HSE run on B20 PdAl, Nb_Al center, 1 in 16 finished: DOS within ~0.4 eV of EF = 0.158 states/eV per atom
r²SCAN run on Co4NiCu [R3, No. 146] finished: DOS within ~0.4 eV of EF = 0.819 states/eV per atom, spin polarisation in the vicinity of the Fermi level = -69.50 %, maximum local spin moment = 1.943 μB
vdW-DF run on Sc3RuGa2Al2Zn [Amm2, No. 38] finished: DOS within ~0.4 eV of EF = 0.706 states/eV per atom
GGA-PBEsol run on Mg2ScCu9 [C2/m, No. 12], V_Mg^{×} center, 36-atom cell finished: DOS within ~0.4 eV of EF = 0.458 states/eV per atom
vdW-DF-cx run on RuNiCu8Al2 [P3m1], neutral Ru-on-Cu antisite (site 8 of 8), 36-atom cell finished: DOS within ~0.4 eV of EF = 0.564 states/eV per atom
v2-sregTM run on Sc3RhPt3 [R-3] finished: DOS within ~0.4 eV of EF = 0.496 states/eV per atom
GGA-PBEsol run on YbCr2Si2 [I4/mmm, No. 139], Zr_Yb center, 1 in 5 finished: DOS within ~0.4 eV of EF = 2.010 states/eV per atom, spin polarisation in the vicinity of the Fermi level = 7.46 %, cell spin magnetic moment = 3.059 μB, maximum local spin moment = 0.331 μB
r²SCAN run on Ti2VAu [P4/mmm, No. 123], Ni_Au center, 1 in 8 finished: DOS within ~0.4 eV of EF = 1.114 states/eV per atom
GGA-PBEsol run on Ti2VSi3 [Amm2, No. 38], Si_Ti^{×} center (site 1 of 2), 36-atom cell finished: DOS within ~0.4 eV of EF = 0.632 states/eV per atom
GGA-PBEsol run on Hf3Ir2Au3 [P-62m, No. 189], V_Ir^{×} center, 24-atom cell finished: DOS within ~0.4 eV of EF = 0.574 states/eV per atom
HSE run on ScV2AlO6 [R3], Ge substituting for Al, 1 in 4 finished: DOS within ~0.4 eV of EF = 0.005 states/eV per atom, cell spin magnetic moment = 17 μB, maximum local spin moment = 2.244 μB
HSE run on Zr4NiC3 [P63/mmc], Cl substituting for C (site 1 of 2), 1 in 18 finished: DOS within ~0.4 eV of EF = 0.260 states/eV per atom
r2SCAN+SOC run on Sr2AuZn4Al3 [P-4m2] finished: DOS within ~0.4 eV of EF = 0.403 states/eV per atom
LDA run on CaGa3Al [I4mm, No. 107], V_Al^{×} center, 25-atom cell finished: DOS within ~0.4 eV of EF = 0.332 states/eV per atom
AM05 run on Pt2BiSb [P-6m2, No. 187], O_i^{×} center, 32-atom cell finished: DOS within ~0.4 eV of EF = 0.490 states/eV per atom
HSE run on VMoPt14 [P4/mmm, No. 123], neutral vanadium antisite on the Pt site (site 5 of 5), 32-atom cell finished: DOS within ~0.4 eV of EF = 0.602 states/eV per atom, spin polarisation in the vicinity of the Fermi level = 4.59 %, cell spin magnetic moment = 5.212 μB, maximum local spin moment = 1.897 μB
HISS run on Mo2W6Cr [Immm, No. 71] finished: DOS within ~0.4 eV of EF = 0.327 states/eV per atom
N12 run on HfNiP [Pnma], Nb substituting for Hf, 1 in 8 finished: DOS within ~0.4 eV of EF = 0.493 states/eV per atom
vdW-DF run on Nb2MoSi2 [P4/mbm] finished: DOS within ~0.4 eV of EF = 0.640 states/eV per atom
HSE run on Hf6Re2WPt3 [Cmmm, No. 65] finished: DOS within ~0.4 eV of EF = 0.364 states/eV per atom, energy relative to the composition-weighted average of Hf2RePt and Hf2WPt in their P4/mmm forms = -0.884 meV/atom
r2SCAN+D3(BJ) run on HfRh4Zn2Al [P4/mmm, No. 123], Ge_Al center, 1 in 4 finished: DOS within ~0.4 eV of EF = 0.200 states/eV per atom
GGA-PBEsol run on YCu4 [Fmmm, No. 69], Sc_Y center, 1 in 6 finished: DOS within ~0.4 eV of EF = 0.460 states/eV per atom
HISS run on Sc2TiRh5B2 [P4/mbm], P substituting for B, 1 in 8 finished: DOS within ~0.4 eV of EF = 0.182 states/eV per atom
rVV10 run on Ta2AlC MAX phase [P63/mmc], As substituting for Al, 1 in 8 finished: DOS within ~0.4 eV of EF = 0.379 states/eV per atom